r2SCAN+rVV10 predicts that the reaction SbCl3(g) → SbCl2* + Cl* (dissociative adsorption) at the two atoms of one dimer (bare Ge and bare Ge) on Ge(001)-(2×1):H surface, apart from the reacting sites (lateral cell area of 2.56 nm²) has a change in zero-point energy on adsorption, before reaction of 0.01 eV and a ZPE(product) − ZPE(separated reactants) of 0.03 eV. r2SCAN+rVV10 gives the reaction O-H* + Sn(NMe2)4 → O-Sn(NMe2)3* + HNMe2 (first ligand exchange) on hydroxylated monoclinic ZrO<sub>2</sub> (-111) with a bridging OH density of 4.5 nm⁻² (lateral cell size 1.33 nm²) (remark: includes a rearrangement of the surface) a ZPE contribution to the adsorption energy of the intact reactant of 0.03 eV.